Calculated properties

crystal & system & theory & remark & result \\
\hline
non-crystalline Ga-Zn oxide of metal composition Ga:Zn = 2:1 & O atom (bonded to 2 Ga and 2 Zn; to 2 Ga and 1 Zn without the defect; 2.59 Å from the defect) at an O vacancy (charge 0; the missing O was bonded to 2 Ga and 1 Zn; nearest metals Ga at 1.4 Å, Ga at 1.6 Å, Zn at 2.4 Å, Ga at 3.1 Å and Ga at 3.3 Å) & LAK on r2SCAN geometries & such values missed their lab check; a learned potential made the glass & ¹⁷O quadrupolar coupling constant C_Q -3.87 MHz \\
amorphous mixed oxide of indium, gallium and zinc in the atomic proportions 2:1:2 & O atom (bonded to 1 In, 1 Ga and 1 Zn; 3.73 Å from the defect) at an O vacancy holding one H (charge -1; as H on metal; the missing O was bonded to 2 In and 2 Zn; nearest metals In at 2.0 Å, Zn at 2.0 Å, In at 2.1 Å, Zn at 2.3 Å and Ga at 3.4 Å) & r2SCAN meta-GGA & such values missed their lab check; a learned potential made the glass; it may ionize in a larger cell; metals trap two of the electrons, and in HSE06 such forms are almost never as stable as charge +1 & ¹⁷O quadrupolar coupling constant C_Q 3.70 MHz; asymmetry parameter of the nuclear quadrupole interaction 0.49 \\
non-crystalline In-Ga oxide of metal composition In:Ga = 1:1 & O atom (bonded to 3 In and 1 Ga; 2.62 Å from the defect) at interstitial H (charge -1; as H on metal; nearest metals Ga at 1.5 Å, In at 2.0 Å, In at 2.8 Å, Ga at 3.1 Å and In at 3.5 Å) & HSE06 on r2SCAN geometries & such values missed their lab check; a learned potential made the glass; usually not the lowest form at this charge; the sign means little, as η is near 1 & ¹⁷O quadrupolar coupling constant C_Q -3.48 MHz \\
amorphous mixed oxide of indium, gallium and zinc in the atomic proportions 1:2:1 & O atom (bonded to 1 In, 1 Ga and 1 Zn; 3.04 Å from the defect) at an O vacancy holding one H (charge +1; as H on metal; the missing O was bonded to 1 In and 2 Ga; nearest metals Ga at 1.9 Å, In at 2.1 Å, Ga at 2.4 Å, Zn at 2.8 Å and In at 3.6 Å) & r2SCAN meta-GGA & such values missed their lab check; a learned potential made the glass & ¹⁷O quadrupolar coupling constant C_Q 6.08 MHz; asymmetry parameter of the nuclear quadrupole interaction 0.58 \\
non-crystalline In-Zn oxide of metal composition In:Zn = 5:1 & O atom (bonded to 3 In and 1 Zn at 2.00 to 2.23 Å), defect-free, quenched sample 3 & HSE06 on r2SCAN geometries & such values missed their lab check; a learned potential made the glass & ¹⁷O quadrupolar coupling constant C_Q -3.14 MHz \\
amorphous mixed oxide of indium, gallium and zinc in the atomic proportions 1:1:4 & O atom (bonded to 1 In and 3 Zn; 3.97 Å from the defect) at interstitial H (charge -1; as a hydroxyl; nearest metals Zn at 2.5 Å, Zn at 2.5 Å, Zn at 2.5 Å, Zn at 2.8 Å and Ga at 3.2 Å) & HSE06 on r2SCAN geometries & such values missed their lab check; a learned potential made the glass; it may ionize in a larger cell; metals trap two of the electrons, and in HSE06 such forms are almost never as stable as charge +1 & ¹⁷O quadrupolar coupling constant C_Q -2.52 MHz \\
amorphous mixed oxide of indium, gallium and zinc in the atomic proportions 2:1:3 & O atom (bonded to 2 In and 1 Zn; 3.79 Å from the defect) at interstitial H (charge -1; as a hydroxyl; nearest metals Zn at 2.4 Å, Zn at 2.5 Å, Ga at 2.5 Å, In at 2.8 Å and Ga at 3.0 Å) & LAK on r2SCAN geometries & such values missed their lab check; a learned potential made the glass; metals trap two of the electrons, and in HSE06 such forms are almost never as stable as charge +1; includes a lasting rearrangement of the glass & ¹⁷O quadrupolar coupling constant C_Q 4.78 MHz \\
non-crystalline In-Zn oxide of metal composition In:Zn = 2:1 & O atom (bonded to 3 In and 1 Zn; 3.02 Å from the defect) at an O vacancy with one H 3.7 Å away (charge -1; as H on metal; the missing O was bonded to 1 In and 2 Zn; the metals nearest to the vacant site are Zn at 1.7 Å, In at 1.8 Å, Zn at 1.8 Å, Zn at 3.0 Å and In at 3.4 Å) & LAK on r2SCAN geometries & such values missed their lab check; a learned potential made the glass; it may ionize in a larger cell; metals trap two of the electrons, and in HSE06 such forms are almost never as stable as charge +1 & ¹⁷O quadrupolar coupling constant C_Q 2.23 MHz \\
amorphous InGaZnO4 (cooled at 3 K/ps) & O atom (bonded to 3 In and 1 Ga; 2.72 Å from the defect) at an O vacancy with one H 3.7 Å away (charge -1; as H on metal; the missing O was bonded to 1 In, 1 Ga and 2 Zn; the metals nearest to the vacant site are Ga at 1.2 Å, Ga at 1.7 Å, Ga at 2.8 Å, Zn at 3.0 Å and In at 3.3 Å) & HSE06 on r2SCAN geometries & such values missed their lab check; a learned potential made the glass; it may ionize in a larger cell; metals trap two of the electrons, and in HSE06 such forms are almost never as stable as charge +1; the sign means little, as η is near 1 & ¹⁷O quadrupolar coupling constant C_Q 2.02 MHz \\
amorphous In-Zn oxide (In:Zn = 1:2) & O atom (bonded to 1 In and 3 Zn at 1.99 to 2.23 Å), defect-free, quenched sample 7 & HSE06 on r2SCAN geometries & such values missed their lab check; a learned potential made the glass & ¹⁷O quadrupolar coupling constant C_Q 2.02 MHz \\
non-crystalline Ga-Zn oxide of metal composition Ga:Zn = 5:1 & O atom (bonded to 3 Ga at 1.81 to 2.09 Å), defect-free, quenched sample 6 & HSE06 on r2SCAN geometries & such values missed their lab check; a learned potential made the glass & ¹⁷O quadrupolar coupling constant C_Q 4.09 MHz \\
amorphous mixed oxide of indium, gallium and zinc in the atomic proportions 1:3:2 & O atom (bonded to 2 In and 2 Zn; to 2 In and 1 Ga without the defect; 3.05 Å from the defect) at interstitial H (charge -1; as a hydroxyl; nearest metals Ga at 2.3 Å, Zn at 2.4 Å, Zn at 2.7 Å, In at 2.8 Å and Ga at 2.8 Å) & LAK on r2SCAN geometries & such values missed their lab check; a learned potential made the glass; metals trap two of the electrons, and in HSE06 such forms are almost never as stable as charge +1; includes a lasting rearrangement of the glass; the sign means little, as η is near 1 & ¹⁷O quadrupolar coupling constant C_Q -3.59 MHz \\
non-crystalline In-Zn oxide of metal composition In:Zn = 1:3 & O atom (bonded to 1 In and 3 Zn at 1.96 to 2.30 Å), defect-free, quenched sample 5 & r2SCAN meta-GGA & such values missed their lab check; a learned potential made the glass & ¹⁷O quadrupolar coupling constant C_Q 2.48 MHz; asymmetry parameter of the nuclear quadrupole interaction 0.75 \\
non-crystalline In-Ga oxide of metal composition In:Ga = 3:1 & O atom (bonded to 4 In; 2.76 Å from the defect) at an O vacancy (charge +2; the missing O was bonded to 2 In and 2 Ga; nearest metals Ga at 2.0 Å, Ga at 2.1 Å, In at 2.6 Å, In at 2.7 Å and In at 3.6 Å) & HSE06 on r2SCAN geometries & such values missed their lab check; a learned potential made the glass & ¹⁷O quadrupolar coupling constant C_Q 1.98 MHz \\
amorphous mixed oxide of indium, gallium and zinc in the atomic proportions 4:1:1 & O atom (bonded to 4 In; 3.40 Å from the defect) at interstitial H (charge +1; as a hydroxyl; nearest metals Ga at 2.7 Å, In at 2.7 Å, In at 2.8 Å, In at 2.9 Å and In at 3.0 Å) & r2SCAN meta-GGA & such values missed their lab check; a learned potential made the glass; includes a lasting rearrangement of the glass & ¹⁷O quadrupolar coupling constant C_Q 2.95 MHz; asymmetry parameter of the nuclear quadrupole interaction 0.50 \\
amorphous In-Ga-Zn oxide (In:Ga:Zn = 2:3:1) & O atom (bonded to 2 Ga and 1 Zn; 3.31 Å from the defect) at an O vacancy (charge +2; the missing O was bonded to 2 In and 1 Ga; nearest metals In at 1.7 Å, Ga at 2.1 Å, In at 2.5 Å, Ga at 2.8 Å and Zn at 3.0 Å) & r2SCAN meta-GGA & such values missed their lab check; a learned potential made the glass; includes a lasting rearrangement of the glass & ¹⁷O quadrupolar coupling constant C_Q 5.64 MHz; asymmetry parameter of the nuclear quadrupole interaction 0.43 \\
non-crystalline Ga2O3 & O atom (bonded to 3 Ga; 2.09 Å from the defect) at an O vacancy (charge 0; the missing O was bonded to 4 Ga; nearest metals Ga at 2.0 Å, Ga at 2.1 Å, Ga at 2.3 Å, Ga at 2.3 Å and Ga at 3.1 Å) & r2SCAN meta-GGA & such values missed their lab check; a learned potential made the glass & ¹⁷O quadrupolar coupling constant C_Q 5.19 MHz; asymmetry parameter of the nuclear quadrupole interaction 0.23 \\
non-crystalline In-Ga oxide of metal composition In:Ga = 2:1 & O atom (bonded to 2 In and 1 Ga at 1.83 to 2.20 Å), defect-free, quenched sample 7 & r2SCAN meta-GGA & such values missed their lab check; a learned potential made the glass & ¹⁷O quadrupolar coupling constant C_Q 4.69 MHz; asymmetry parameter of the nuclear quadrupole interaction 0.23 \\
amorphous In-Ga oxide (In:Ga = 1:2) & O atom (bonded to 4 In; 3.37 Å from the defect) at an O vacancy holding one H (charge -1; as H on metal; the missing O was bonded to 2 Ga; nearest metals Ga at 1.4 Å, Ga at 1.7 Å, Ga at 2.6 Å, In at 2.9 Å and In at 3.5 Å) & HSE06 on r2SCAN geometries & such values missed their lab check; a learned potential made the glass; metals trap two of the electrons, and in HSE06 such forms are almost never as stable as charge +1 & ¹⁷O quadrupolar coupling constant C_Q -3.19 MHz \\
non-crystalline Ga-Zn oxide of metal composition Ga:Zn = 1:1 & O atom (bonded to 2 Ga and 1 Zn; 3.45 Å from the defect) at an O vacancy (charge 0; the missing O was bonded to 2 Ga and 1 Zn; nearest metals Zn at 1.4 Å, Ga at 1.7 Å, Ga at 3.0 Å, Ga at 3.1 Å and Ga at 3.4 Å) & LAK on r2SCAN geometries & such values missed their lab check; a learned potential made the glass & ¹⁷O quadrupolar coupling constant C_Q 4.96 MHz \\
amorphous In-Ga-Zn oxide (In:Ga:Zn = 5:1:6) & O atom (bonded to 1 In and 3 Zn; 2.97 Å from the defect) at an O vacancy with one H 2.6 Å away (charge -1; as H on metal; the missing O was bonded to 2 In and 2 Zn; the metals nearest to the vacant site are In at 1.6 Å, In at 1.9 Å, Zn at 2.6 Å, Zn at 2.7 Å and Zn at 2.9 Å) & LAK on r2SCAN geometries & such values missed their lab check; a learned potential made the glass; it may ionize in a larger cell; metals trap two of the electrons, and in HSE06 such forms are almost never as stable as charge +1 & ¹⁷O quadrupolar coupling constant C_Q -1.49 MHz \\
non-crystalline Ga-Zn oxide of metal composition Ga:Zn = 1:2 & O atom (bonded to 1 Ga and 3 Zn at 1.82 to 2.11 Å), defect-free, quenched sample 3 & r2SCAN meta-GGA & such values missed their lab check; a learned potential made the glass & ¹⁷O quadrupolar coupling constant C_Q -2.13 MHz; asymmetry parameter of the nuclear quadrupole interaction 0.47 \\
amorphous In-Zn oxide (In:Zn = 1:1) & O atom (bonded to 2 In and 2 Zn at 1.98 to 2.27 Å), defect-free, quenched sample 6 & r2SCAN meta-GGA & such values missed their lab check; a learned potential made the glass & ¹⁷O quadrupolar coupling constant C_Q -1.93 MHz; asymmetry parameter of the nuclear quadrupole interaction 0.64 \\
amorphous mixed oxide of indium, gallium and zinc in the atomic proportions 1:1:2 & O atom (bonded to 1 In, 1 Ga and 1 Zn; 3.91 Å from the defect) at an O vacancy with one H 4.8 Å away (charge -1; as H on metal; the missing O was bonded to 1 In and 2 Zn; the metals nearest to the vacant site are In at 1.4 Å, Zn at 2.0 Å, Zn at 2.5 Å, Zn at 3.1 Å and Zn at 3.3 Å) & LAK on r2SCAN geometries & such values missed their lab check; a learned potential made the glass; metals trap two of the electrons, and in HSE06 such forms are almost never as stable as charge +1 & ¹⁷O quadrupolar coupling constant C_Q 5.11 MHz \\
amorphous In-Ga-Zn oxide (In:Ga:Zn = 1:4:1) & O atom (bonded to 2 Ga and 1 Zn; 3.07 Å from the defect) at an O vacancy (charge 0; the missing O was bonded to 3 Ga; nearest metals Ga at 2.2 Å, Ga at 2.3 Å, Ga at 2.3 Å, Zn at 2.8 Å and Ga at 3.1 Å) & r2SCAN meta-GGA & such values missed their lab check; a learned potential made the glass; includes a lasting rearrangement of the glass & ¹⁷O quadrupolar coupling constant C_Q 4.97 MHz; asymmetry parameter of the nuclear quadrupole interaction 0.70 \\
amorphous In-Ga-Zn oxide (In:Ga:Zn = 3:1:1) & O atom (bonded to 2 In, 1 Ga and 1 Zn at 1.92 to 2.21 Å), defect-free, quenched sample 6 & HSE06 on r2SCAN geometries & such values missed their lab check; a learned potential made the glass & ¹⁷O quadrupolar coupling constant C_Q 1.91 MHz \\
amorphous In-Ga-Zn oxide (In:Ga:Zn = 2:1:1) & O atom (bonded to 1 In and 2 Ga; 3.07 Å from the defect) at interstitial H (charge +1; as a hydroxyl; nearest metals Ga at 2.3 Å, In at 2.6 Å, In at 2.8 Å, Ga at 3.1 Å and In at 3.2 Å) & r2SCAN meta-GGA & such values missed their lab check; a learned potential made the glass; includes a lasting rearrangement of the glass & ¹⁷O quadrupolar coupling constant C_Q 5.82 MHz; asymmetry parameter of the nuclear quadrupole interaction 0.11 \\
amorphous mixed oxide of indium, gallium and zinc in the atomic proportions 4:2:3 & O atom (bonded to 3 In; 3.11 Å from the defect) at an O vacancy with one H 2.7 Å away (charge -1; as H on metal; the missing O was bonded to 1 In, 1 Ga and 1 Zn; the metals nearest to the vacant site are Zn at 1.8 Å, In at 1.8 Å, In at 2.8 Å, In at 2.9 Å and Ga at 3.1 Å) & HSE06 on r2SCAN geometries & such values missed their lab check; a learned potential made the glass; metals trap two of the electrons, and in HSE06 such forms are almost never as stable as charge +1 & ¹⁷O quadrupolar coupling constant C_Q 3.85 MHz \\
amorphous In-Ga oxide (In:Ga = 1:5) & O atom (bonded to 1 In and 2 Ga; 3.30 Å from the defect) at interstitial H (charge -1; as H on metal; nearest metals In at 1.7 Å, Ga at 2.3 Å, Ga at 2.7 Å, Ga at 2.9 Å and Ga at 3.0 Å) & r2SCAN meta-GGA & such values missed their lab check; a learned potential made the glass; usually not the lowest form at this charge; includes a lasting rearrangement of the glass & ¹⁷O quadrupolar coupling constant C_Q 5.70 MHz; asymmetry parameter of the nuclear quadrupole interaction 0.56 \\
non-crystalline Ga-Zn oxide of metal composition Ga:Zn = 1:5 & O atom (bonded to 1 Ga and 3 Zn at 1.87 to 2.06 Å), defect-free, quenched sample 5 & r2SCAN meta-GGA & such values missed their lab check; a learned potential made the glass & ¹⁷O quadrupolar coupling constant C_Q 3.41 MHz; asymmetry parameter of the nuclear quadrupole interaction 0.65 \\
amorphous mixed oxide of indium, gallium and zinc in the atomic proportions 3:2:1 & O atom (bonded to 2 In and 1 Ga at 1.81 to 2.13 Å), defect-free, quenched sample 3 & r2SCAN meta-GGA & such values missed their lab check; a learned potential made the glass & ¹⁷O quadrupolar coupling constant C_Q 4.93 MHz; asymmetry parameter of the nuclear quadrupole interaction 0.69 \\
non-crystalline In2O3 & O atom (bonded to 4 In; 3.86 Å from the defect) at an O vacancy (charge +2; the missing O was bonded to 4 In; nearest metals In at 2.2 Å, In at 2.6 Å, In at 2.7 Å, In at 2.8 Å and In at 3.6 Å) & HSE06 on r2SCAN geometries & such values missed their lab check; a learned potential made the glass; includes a lasting rearrangement of the glass & ¹⁷O quadrupolar coupling constant C_Q -2.08 MHz \\